First-principles data

We ran rev-vdW-DF2 on an ordered monolayer of the carboxylic acid C5H10O2 (R-COOH → RCOO* + ½ H2, R = butyl) on bare Ni(111) (4.81 molecules per nm², 1 per cell) (remark: not checked against measurements; uncertain by about 0.2 μB) and found that its spin moment of the ferromagnetic slab after coating minus that before is 0.2 μB per molecule.

We ran BEEF-vdW on rev-vdW-DF2 geometries on an ordered monolayer of the thiol C18H38S (R-SH → RS* + ½ H2, R = octadecyl) on bare Co(0001) (4.76 molecules per nm², 1 per cell) (remark: not checked against measurements; uncertain by about 0.2 μB) and found that its spin moment of the ferromagnetic slab after coating minus that before is -0.5 μB per molecule.